According to PBE0-D3(BJ)//ωB97X-D3(BJ), the gas-phase reaction HCl + cyclo[OSiH2OSiH2OSiH2OSiH2] → HOSiH2OSiH2OSiH2OSiH2Cl (second reactant: a molecular model of a siloxane ring of four Si; surface modeled: silica) (remark: not checked against measurements; part of the path wasn't followed, so the barrier may be higher) has a 298 K activation enthalpy for the singlet channel measured from the separated-reactant asymptote of 68.4 kJ/mol. At the r2SCAN+rVV10 level, the reaction MoCl5 → MoCl4* + Cl* at a full inhibitor layer of trimethoxy(propyl)silane (bound by Si(nPr)(OMe)3 → SiC5H13O2* + CH3O*; 1.3 per nm²) on clean C54-TiSi2(001) surface (1.57 nm² supercell) (remark: not checked against measurements; an unconfirmed saddle; other bonds change too; the inhibitors move aside, over an unknown barrier; the slab has a lower form) shows an ETS relative to the separated reactants of -5.30 eV, an activation energy Ea referenced to the adsorbed state of 0.01 eV and a ΔE‡ shift of the TS level by the inhibitor (inhibited − uninhibited, best site on each) of 1.96 eV.